Simulation summary

Q: What does r²SCAN give for Pd2Ca2P [Immm]?
A: The atomic volume is 20.0 Å^3/atom.

Task: estimate the r²SCAN result for AlAuNd [Pnma].
Answer: bandwidth of hyperbolic dispersion 0.00 eV and average interband ε₂ between 800 and 2500 nm 35

Task: estimate the r²SCAN result for PtTi2HfN [P4/mmm].
Answer: real dielectric function ε1(633 nm) 1.5 and absorptive part ε2 of the complex permittivity for 633 nm light 18

Task: estimate the r2SCAN+rVV10 result for BaGeSb [P-6m2].
Answer: L* 69, a* (CIELAB colour) 0.00, b* -9 and chroma in the CIE L*a*b* colour space 9

Task: estimate the r²SCAN result for BiGeSbO6 [P312].
Answer: Pugh's ductility index (B/G) 2.13, longitudinal sound velocity 5.98 km/s, vt 3.21 km/s, Debye sound velocity vD 3.59 km/s, θD 457 K and minimum lattice thermal conductivity κ_min 1.3 W m⁻¹ K⁻¹

Q: What does HSE give for K3NaNp2Te6 [C2/m]?
A: The theoretical Eg (direct) is 1.70 eV.

Task: estimate the r²SCAN result for La3RhCu2In3 [P-62m].
Answer: bulk modulus K 69 GPa

Experimentally, PbTe (Fm-3m) has an electron mass of 0.21 m_e (halite, density-of-states).
Task: estimate the HSE06 + spin-orbit coupling result for rock-salt PbTe [Fm-3m].
Answer: effective mass of electrons 0.05 m0

Q: What does r²SCAN give for Am3O3S [R-3]?
A: The Vzz at the O nucleus is 0.68 ×10²¹ V/m², the asymmetry parameter of the electric field gradient at O is 0.76, the modulus of the oxygen nuclear quadrupole coupling e²Qq/h is 0.422 MHz, the highest NQR transition frequency for O is 0.116 MHz, the Vzz at the S nucleus is 2.61 ×10²¹ V/m² and the asymmetry parameter of the electric field gradient at S is 0.00.

Task: estimate the r²SCAN result for W3Pt2N [P4132].
Answer: density of states at the Fermi level with spin-orbit coupling 0.26 per eV per atom and atomisation energy per atom including spin-orbit effects 6.57 eV/atom

Task: estimate the r²SCAN result for In2Pt8P [P4/mmm].
Answer: reflectance (λ = 450 nm) 61 %, reflectance (λ = 550 nm) 63 %, reflectance (λ = 633 nm) 65 % and reflectance (λ = 650 nm) 65 %

Q: What does r²SCAN give for A15 PtMo3 [Pm-3n]?
A: The rigidity modulus is 86.0 GPa, the Young modulus is 234 GPa, the Poisson's ratio is 0.36, the theoretical density is 13 g/cm^3, the bulk modulus is 283 GPa and the elastic anisotropy (universal index) is 2.0.

Task: estimate the r²SCAN result for Cu4Pt3 [Imm2].
Answer: interband ε2 at 3 eV 11 and interband ε2 at 5 eV 5.1

Task: estimate the r²SCAN result for Ca4MnN4 [Pnma].
Answer: hole eff. mass (c direction) 3.8 m0, hole mass along the a-axis 13 m0 and b-axis hole effective mass 22 m0

Task: estimate the r2SCAN+rVV10 shifted to the HSE06 gap result for C16H14IN3O2 [P1].
Answer: photon energy at which the direct absorption coefficient reaches 1 μm⁻¹ 3.98 eV, theoretical onset–gap separation (E_onset − E_gap) 0.03 eV, photon energy at which the direct absorption coefficient reaches 10 μm⁻¹ 4.14 eV, coefficient of direct absorption for 589 nm light 0.00 per μm and η_max of an ideal 0.5 μm thick solar cell (direct transitions only) 0.0 %

Q: What does r²SCAN give for GaMnHf2 [P4/mmm]?
A: The Ga 4p electron count per atom (filled states) is 2.4 and the normalized first moment of the occupied Ga 4p projected density of states about EF is -3.27 eV.